| Crystal | Symmetry | System | Functional | Work function Φ [eV] |
|---|---|---|---|---|
| TaCo2B4 | Immm | (001)-oriented surface, 18.5 Å thick film | r²SCAN+rVV10 | 5.08 |
| Sn2HgBi2 | P-1 | (001)-oriented surface, 11.5 Å thick film | hybrid DFT (HSE06) | 4.14 |
| CoPd2 | C2/m | (100)-oriented surface, 9.7 Å thick film | DFT (r2SCAN) | 4.57 |
| Ru3Ir2Co | P-3m1 | (10-10)-oriented surface, 4.6 Å thick film | DFT (r2SCAN) | 4.82 |